Within harmonic transition-state theory on RPBE//rev-vdW-DF2, surface decomposition of MoOBr4* to MoBr4* + O* on the Si termination of tetragonal-phase MoSi2(112) (remark: a lower path, on which other bonds change too, may exist; only an estimate, as no saddle converged) is found to have a log10 of the backward rate constant in s⁻¹ (300 °C, per site at unit coverages) of 6.0 and a log10 of the reaction probability per collision from the gas (300 °C) of 0.0.